formula & space group & system & method & result \\
\hline
GeOF$_2$ & Cmcm, No. 63 & - & r²SCAN+rVV10 & total magnetic moment per atom 0.0 Bohr magnetons per atom \\
Ba$_5$Nb$_2$O$_{10}$ & C2, No. 5 & O$_{i}$ defect & BEEF-vdW & E$_b$ of one added O atom 0.67 eV; effective volume of one added oxygen atom 8.6 Å³; O-induced change in net cell magnetic moment (one atom added) 0.00 μ_B \\
NaLa8H8S6 & R3m & (0001) surface, another cut & r2SCAN meta-GGA & surface energy 0.8 J/m^2 \\
alpha-In(IO$_3$)$_3$ & - & (10$\bar{1}$0)-oriented surface & r²SCAN+rVV10 & semilocal IP 7.73 eV; χ (semilocal DFT) 3.65 eV \\
BaNiAs & P6$_3$/mmc, No. 194 & - & DFT (PBE) & atomic volume 24 Å³/atom \\
Si: silicon with 1 O and 3 H added, in charge state −1, structure 75ef73 & - & - & PBEsol & ΔE vs. initial structure -0.49 eV \\
CaAcTeI$_3$ & P2$_1$/m, No. 11 & - & r²SCAN+rVV10 & atomic volume 40 Å³/atom \\
Th$_3$CO$_3$Se & R3m, No. 160 & - & r²SCAN+rVV10 & total magnetic moment per atom 0.0 Bohr magnetons per atom \\